bare Rh(111), F atom (bonded to 3 Rh of the surface; one of 2 alike) of reacted ClF3 (split into Cl (on Rh) and 3 × F (on Rh)), coverage 1.01 per nm² by r2SCAN ΔSCF on r2SCAN+rVV10 geometries (remark: not checked against measurements; other products may be lower) → core-level F 1s binding-energy shift (relative to F bonded to Cl in gaseous ClF3, a mean over 3 such atoms, after adding the adsorbate-free surface's work function) -5.41 eV, initial-state part of the F 1s shift (relative to F bonded to Cl in gaseous ClF3, a mean over 3 such atoms, after adding the adsorbate-free surface's work function) -1.70 eV, final-state (screening) part of the F 1s shift (relative to F bonded to Cl in gaseous ClF3, a mean over 3 such atoms, after adding the adsorbate-free surface's work function) -3.71 eV
clean (110) surface of GaAs, F atom (bonded to W; one of 6 alike) of intact adsorbed WF6, adsorption density 0.74 nm⁻² by HSE06 ΔSCF on r2SCAN+rVV10 geometries (remark: not checked against measurements; less sure, as electrons probably drifted into a level that the hole pulls down) → core-level F 1s binding-energy shift (relative to F bonded to W in gaseous WF6) -3.38 eV
bare cubic TaN(100), distorted, F atom (bonded to Ta of the surface; F-surface Ta 1.91 Å; one of 3 alike) of reacted hexafluorobutadiene (split into C4F2 (on N and Ta) and 4 × F (on Ta)), coverage 0.65 per nm² by RPBE ΔSCF on r2SCAN+rVV10 geometries (remark: not checked against measurements; the thin slab distorts; the surface is metastable, as it has a lower form; the slab is probably too thin, so it may be 0.4 eV off; other products may be lower) → core-level F 1s binding-energy shift (relative to F bonded to C in gaseous C4F6, a mean over 6 such atoms, after adding the adsorbate-free surface's work function) -6.89 eV
Cu(100) (clean surface), F atom (in F3S, which has no bond to the surface; bonded to S; one of 3 alike) of reacted SF6 (split into F3S (with no bond to the surface) and 3 × F (on Cu)), adsorption density 0.99 nm⁻² by r2SCAN ΔSCF on r2SCAN+rVV10 geometries (remark: not checked against measurements; other products may be lower; a charge-transfer final state, so the main line may lie higher) → core-level F 1s binding-energy shift (relative to F bonded to S in gaseous SF6, after adding the adsorbate-free surface's work function) -2.81 eV, final-state (screening) part of the F 1s shift (relative to F bonded to S in gaseous SF6, after adding the adsorbate-free surface's work function) -3.17 eV
bare wurtzite ZnO(10-10), F atom (bonded to 3 Zn of the surface) of reacted MoF6 (split into F5MoO (with O from the slab, on Zn) and F (on Zn)), coverage 0.75 per nm² by r2SCAN ΔSCF on r2SCAN+rVV10 geometries (remark: not checked against measurements; other products may be lower) → core-level F 1s binding-energy shift (relative to F bonded to Mo in gaseous MoF6) -2.81 eV, initial-state part of the F 1s shift (relative to F bonded to Mo in gaseous MoF6) -1.60 eV, final-state (screening) part of the F 1s shift (relative to F bonded to Mo in gaseous MoF6) -1.21 eV
bare InP(110), F atom (bonded to In of the surface) of reacted NF3 (split into N (on In and P), 2 × F (on P) and F (on In)), coverage 0.68 per nm² by PBEsol ΔSCF on r2SCAN+rVV10 geometries (remark: not checked against measurements; other products may be lower) → core-level F 1s binding-energy shift (relative to F bonded to N in gaseous NF3) -7.07 eV
clean (111) surface of Cu2O, F atom (bonded to Cu of the surface; one of 2 alike) of reacted NF3 (split into NO (with O from the slab, with no bond to the surface) and 3 × F (on Cu)), adsorption density 0.81 nm⁻² by r2SCAN ΔSCF on r2SCAN+rVV10 geometries (remark: not checked against measurements; another termination may be more stable; the surface is metastable, as it has a lower form; includes a rearrangement of the slab; other products may be lower; less sure, as electrons probably drifted into a level that the hole pulls down) → core-level F 1s binding-energy shift (relative to F bonded to N in gaseous NF3) -6.98 eV, final-state (screening) part of the F 1s shift (relative to F bonded to N in gaseous NF3) -3.20 eV
a-InGaZnO4 (6.9 OH/nm²), F atom (in ClF; bonded to Cl; accepting an H bond from O) of reacted ClF3 (split into ClF2O (with O from the slab, on In) and F (on In)), adsorption density 0.86 nm⁻² by HSE06 ΔSCF on r2SCAN+rVV10 geometries (remark: not checked against measurements; one small patch, and a learned potential made the glass; the surface is metastable, as it has a lower form; other products may be lower; less sure, as electrons probably drifted into a level that the hole pulls down) → core-level F 1s binding-energy shift (relative to F bonded to Cl in gaseous ClF3, a mean over 3 such atoms) -3.78 eV
gaseous fluorodimethylaluminium (AlMe2F), F atom (bonded to Al), isolated-molecule calculation by all-electron r2SCAN ΔSCF on r2SCAN+rVV10 geometries (remark: its lab check passed, but lacked some of these elements) → core-level F 1s binding-energy shift (relative to F bonded to H in gaseous HF) -2.93 eV
bare β-Si3N4(0001), F atom (in C4F5; bonded to C; F-C 1.36 Å) of reacted octafluorocyclobutane (split into C4F5 (on N and Si) and 3 × F (on Si)), coverage 0.67 per nm² by HSE06 ΔSCF on r2SCAN+rVV10 geometries (remark: not checked against measurements; the surface is metastable, as it has a lower form; other products may be lower) → core-level F 1s binding-energy shift (relative to F bonded to C in gaseous C4F8) -2.46 eV
Mo(110) (clean surface), F atom (in C4F4; bonded to C, and to Mo of the surface; one of 2 alike) of reacted hexafluorobutadiene (split into C4F4 (on Mo) and 2 × F (on Mo)), adsorption density 0.89 nm⁻² by PBEsol ΔSCF on r2SCAN+rVV10 geometries (remark: not checked against measurements; other products may be lower) → core-level F 1s binding-energy shift (relative to F bonded to C in gaseous C4F6, F-C 1.31 Å, after adding the adsorbate-free surface's work function) -4.71 eV
4H-SiC (P63mc), Ti on Si's site next to interstitial F, 4H polytype, charge +1, on the Si site with 4 C at 1.88 to 1.89 Å, atom: F with 1 C at 1.45 Å and 1 Ti at 1.86 Å, part of the defect by PBEsol ΔSCF on r2SCAN geometries (remark: such values missed their lab check, which had only other elements) → core-level F 1s binding-energy shift (relative to F on C's site at charge +1) -0.20 eV
fluorinated monoclinic HfO2(001), with 7.6 bridging F per nm², F atom (bonded to Cl, and to Hf of the surface) of intact adsorbed ClF3, coverage 0.95 per nm² by PBEsol ΔSCF on r2SCAN+rVV10 geometries (remark: not checked against measurements; one of several forms of this termination; the surface is metastable, as it has a lower form; at best metastable, as a reacted form is lower; less sure, as electrons probably drifted into a level that the hole pulls down) → core-level F 1s binding-energy shift (relative to F bonded to Cl in gaseous ClF3, 1.71 Å from its heavy neighbour) -0.85 eV